According to r2SCAN+rVV10, C13H8BrNO3S (P-1) has a valence-band separation E$_{v1}$ − E$_{v2}$ of 0.00 eV.
According to DFT-r2SCAN, hexagonal YHPo (#187) has a valence-band separation E$_{v1}$ − E$_{v2}$ of 0.10 eV.
At the r2SCAN+rVV10 level, rhombohedral Cs$_{4}$GeCl$_{6}$ (#167) shows a valence-band separation E$_{v1}$ − E$_{v2}$ of 0.00 eV.
According to DFT-r2SCAN, orthorhombic La$_{2}$GeO$_{4}$Se (#57) has a valence-band separation E$_{v1}$ − E$_{v2}$ of 0.00 eV.
According to DFT-r2SCAN, MgSn(BO3)2 (R-3) has a valence-band separation E$_{v1}$ − E$_{v2}$ of 0.00 eV.
At the r2SCAN+rVV10 level, Tl3Tm2BiTe6 (C2/m) shows a valence-band separation E$_{v1}$ − E$_{v2}$ of 1.05 eV.
At the DFT-r2SCAN level, hexagonal Na$_{2}$Nb$_{2}$(P$_{2}$O$_{7}$)$_{3}$ (#176) shows a valence-band separation E$_{v1}$ − E$_{v2}$ of 0.00 eV.
At the r2SCAN+rVV10 level, triclinic C$_{26}$H$_{32}$F$_{2}$S$_{2}$ (#2) shows a valence-band separation E$_{v1}$ − E$_{v2}$ of 0.61 eV.
According to DFT-r2SCAN, tetragonal Na$_{5}$LuW$_{4}$O$_{16}$ (#88) has a valence-band separation E$_{v1}$ − E$_{v2}$ of 0.00 eV.
According to r2SCAN+rVV10, K3AuSe13 (P2/c) has a valence-band separation E$_{v1}$ − E$_{v2}$ of 0.01 eV.
According to r2SCAN+rVV10, monoclinic Rb$_{3}$Nd$_{2}$HoTe$_{6}$ (#12) has a valence-band separation E$_{v1}$ − E$_{v2}$ of 0.00 eV.
According to DFT-r2SCAN, cubic LaNiBi (#216) has a valence-band separation E$_{v1}$ − E$_{v2}$ of 0.00 eV.
At the DFT-r2SCAN level, LiInSi$_{2}$O$_{6}$ pyroxene shows a valence-band separation E$_{v1}$ − E$_{v2}$ of 0.02 eV.
At the r2SCAN+rVV10 level, C16H20N4O4 (P-1) shows a valence-band separation E$_{v1}$ − E$_{v2}$ of 0.05 eV.
At the DFT-r2SCAN level, RbY(SO4)2 (P2/c) shows a valence-band separation E$_{v1}$ − E$_{v2}$ of 0.00 eV.
At the r2SCAN+rVV10 level, monoclinic Tl$_{3}$La$_{2}$ScS$_{6}$ (#12) shows a valence-band separation E$_{v1}$ − E$_{v2}$ of 1.03 eV.
According to r2SCAN+rVV10, rhombohedral ordered PbTe$_{0.5}$Se$_{0.5}$ (#166) has a valence-band separation E$_{v1}$ − E$_{v2}$ of 0.90 eV.
According to DFT-r2SCAN, AlLi₅Cl₈ (Cmmm) has a valence-band separation E$_{v1}$ − E$_{v2}$ of 0.00 eV.
At the r2SCAN+rVV10 level, tetragonal K$_{2}$SeCl$_{4}$ (#139) shows a valence-band separation E$_{v1}$ − E$_{v2}$ of 1.03 eV.
According to r2SCAN+rVV10, rhombohedral RbPrS$_{2}$ (#166) has a valence-band separation E$_{v1}$ − E$_{v2}$ of 0.00 eV.
At the DFT-r2SCAN level, cubic Cd$_{2}$TiO$_{4}$ (#227) shows a valence-band separation E$_{v1}$ − E$_{v2}$ of 0.00 eV.
At the DFT-r2SCAN level, monoclinic Cs$_{3}$ZrF$_{7}$ (#8) shows a valence-band separation E$_{v1}$ − E$_{v2}$ of 0.39 eV.
According to DFT-r2SCAN, Na10CaSi12 (I-43m) has a valence-band separation E$_{v1}$ − E$_{v2}$ of 0.00 eV.
At the DFT-r2SCAN level, monoclinic Ca$_{2}$P$_{2}$O$_{7}$ (#12) shows a valence-band separation E$_{v1}$ − E$_{v2}$ of 0.19 eV.
According to DFT-r2SCAN, tetragonal LiBiMo$_{2}$O$_{8}$ (#82) has a valence-band separation E$_{v1}$ − E$_{v2}$ of 0.95 eV.
At the r2SCAN+rVV10 level, Mg(HSeO3)2·4H2O (C2/c) shows a valence-band separation E$_{v1}$ − E$_{v2}$ of 0.00 eV.
At the r2SCAN+rVV10 level, monoclinic CsAsS$_{2}$ (#15) shows a valence-band separation E$_{v1}$ − E$_{v2}$ of 0.14 eV.
At the DFT-r2SCAN level, tetragonal BeAl$_{2}$S$_{4}$ (#121) shows a valence-band separation E$_{v1}$ − E$_{v2}$ of 0.00 eV.
At the DFT-r2SCAN level, Ca2TeO5 (C2/c) shows a valence-band separation E$_{v1}$ − E$_{v2}$ of 0.06 eV.
According to DFT-r2SCAN, orthorhombic RbNb$_{3}$O$_{6}$(TeO$_{3}$)$_{2}$ (#57) has a valence-band separation E$_{v1}$ − E$_{v2}$ of 0.00 eV.
At the r2SCAN+rVV10 level, AgLa₃GeSe₇ (P6₃) shows a valence-band separation E$_{v1}$ − E$_{v2}$ of 0.00 eV.
At the DFT-r2SCAN level, monoclinic Na$_{2}$NdSmS$_{4}$ (#10) shows a valence-band separation E$_{v1}$ − E$_{v2}$ of 0.00 eV.